First-principles data

## the gas-phase dissociation Sn(SiH3)3 → Sn(SiH3)2 + SiH3
ωB97M-V//ωB97X-D3(BJ) results
remark: not checked against measurements
BDE(0 K): 1.99 eV

## the gas-phase dissociation CCl3O → COCl2 + Cl, parent molecule: trichloromethoxy radical
CCSD(T)//ωB97X-D3(BJ) results
remark: not checked against measurements
BDE(0 K): -0.75 eV

## gas-phase dissociation SiMeF2 → SiF2 + CH3
CCSD(T)//ωB97X-D3(BJ) results
remark: not checked against measurements
BDE(0 K): 1.75 eV

## the gas-phase dissociation GaMeF → GaF + CH3
CCSD(T)//ωB97X-D3(BJ) results
remark: not checked against measurements
BDE(0 K): 0.68 eV

## gas-phase dissociation SiH2(NEt2) → SiH(NEt2) + H
CCSD(T)//ωB97X-D3(BJ) results
remark: not checked against measurements
BDE(0 K): 2.09 eV

## the gas-phase dissociation GaMeI → GaI + CH3
PBE0-D3(BJ)//ωB97X-D3(BJ) results
remark: not checked against measurements
BDE(0 K): 0.98 eV

## gas-phase dissociation SeEtCl → SeCl + C2H5
ωB97M-V//ωB97X-D3(BJ) results
remark: not checked against measurements
BDE(0 K): 2.57 eV

## gas-phase dissociation SiMe2F2 → SiMeF2 + CH3
B2GP-PLYP-D3(BJ)//ωB97X-D3(BJ) results
remark: not checked against measurements
BDE(0 K): 4.09 eV

## gas-phase dissociation HfCp(NMe2)2 → Hf(NMe2)2 + Cp
ωB97M-V//ωB97X-D3(BJ) results
remark: not checked against measurements
BDE(0 K): 4.17 eV

## gas-phase dissociation SiH3(iPr) → SiH3 + iPr
B2GP-PLYP-D3(BJ)//ωB97X-D3(BJ) results
remark: not checked against measurements
BDE(0 K): 3.36 eV

## the gas-phase dissociation Sc(OH)2 → Sc(OH) + OH
ωB97M-V//ωB97X-D3(BJ) results
remark: not checked against measurements; spin-contaminated
BDE(0 K): 5.05 eV

## gas-phase dissociation ZrMe(OMe) → Zr(OMe) + CH3
r²SCAN-D4//ωB97X-D3(BJ) results
remark: not checked against measurements; a ground state's spin is unsure
BDE(0 K): 2.86 eV

## gas-phase dissociation Pt(MeCp)Me2 → Pt(MeCp)Me + CH3
B2GP-PLYP-D3(BJ)//ωB97X-D3(BJ) results
remark: not checked against measurements; a ground state's spin is unsure
BDE(0 K): 2.44 eV

## gas-phase dissociation Ir(EtCp)(CO)2 → Ir(EtCp)(CO) + CO
B2GP-PLYP-D3(BJ)//ωB97X-D3(BJ) results
remark: not checked against measurements; a ground state's spin is unsure
BDE(0 K): 3.22 eV

## the gas-phase dissociation ZrHCl → ZrH + Cl
CCSD(T)//ωB97X-D3(BJ) results
remark: not checked against measurements; a ground state's spin is unsure
BDE(0 K): 5.30 eV

## the gas-phase dissociation WMe → W + CH3
r²SCAN-D4//ωB97X-D3(BJ) results
remark: not checked against measurements; a ground state's spin is unsure
BDE(0 K): 2.54 eV

## gas-phase dissociation Nb(NtBu)F → Nb(NtBu) + F
PBE0-D3(BJ)//ωB97X-D3(BJ) results
remark: not checked against measurements
BDE(0 K): 5.80 eV

## the gas-phase dissociation P(SH)2 → P(SH) + SH
r²SCAN-D4//ωB97X-D3(BJ) results
remark: not checked against measurements; a ground state's spin is unsure
BDE(0 K): 2.75 eV

## gas-phase dissociation Ru(chd)(CO)3 → Ru(CO)3 + chd, chd: 1,3-cyclohexadiene
B2GP-PLYP-D3(BJ)//ωB97X-D3(BJ) results
remark: not checked against measurements
BDE(0 K): 3.00 eV

## the gas-phase dissociation MoO2(OMe) → MoO2 + OCH3
r²SCAN-D4//ωB97X-D3(BJ) results
remark: not checked against measurements
BDE(0 K): 4.35 eV

## cleavage of the V(SH)$_{3}$–SH bond in gas-phase V(SH)$_{4}$
CCSD(T)//ωB97X-D3(BJ) results
remark: not checked against measurements; some of this molecule's thresholds have a large triples correction
BDE(0 K): 2.85 eV

## gas-phase dissociation TeCl(NEtMe) → TeCl + NEtMe
PBE0-D3(BJ)//ωB97X-D3(BJ) results
remark: not checked against measurements
BDE(0 K): 1.89 eV

## unimolecular decomposition of WOF$_{4}$(g) to WOF$_{3}$(g) and F(g)
r²SCAN-D4//ωB97X-D3(BJ) results
remark: not checked against measurements
BDE(0 K): 5.75 eV

## cleavage of the CH$_{3}$CO–OH bond in gas-phase AcOH, parent molecule: acetic acid
CCSD(T)//ωB97X-D3(BJ) results
remark: not checked against measurements
BDE(0 K): 4.63 eV